- LiCuMgSnS4 (I-4), (100) surface: r2SCAN meta-GGA surface energy per unit area 0.70 J m-2
- Rb2MgH4 (Pnma), (013) surface: r2SCAN meta-GGA surface energy per unit area 0.24 J m-2
- PbI2(0001) surface (P63/mmc): r2SCAN+rVV10 surface energy per unit area 0.10 J m-2
- VLiO2(10-10) surface (P63/mmc): r2SCAN meta-GGA surface energy per unit area 1.96 J m-2
- TiO2(20-1) surface (C2/m): r2SCAN meta-GGA surface energy per unit area 0.82 J m-2 [expt.: TiO2 (rutile, P42/mnm): mean surface energy = 2.2 J/m² (calorimetry)]
- BiYTeO6(120) surface (P212121): r2SCAN meta-GGA surface energy per unit area 0.92 J m-2
- ordered Cd0.5Zn0.5In2Se2S2(100) surface (F-43m): r2SCAN+rVV10 (remark: may be polar) surface energy per unit area 0.70 J m-2
- MnMoNbZr3Ge3(010) surface (Imm2): r2SCAN meta-GGA surface energy per unit area 1.69 J m-2
- TaVO4 (P2/c), (011) surface: r2SCAN+rVV10 surface energy per unit area 1.54 J m-2
- Hf7Y6P14(10-11) surface (R-3): r2SCAN meta-GGA surface energy per unit area 1.07 J m-2
- AcSr4AsSe4(110) surface (P4/nmm): r2SCAN+rVV10 surface energy per unit area 0.55 J m-2
- Cu2AgPSe4(312) surface (I-4): r2SCAN+rVV10 (remark: may be polar) surface energy per unit area 0.47 J m-2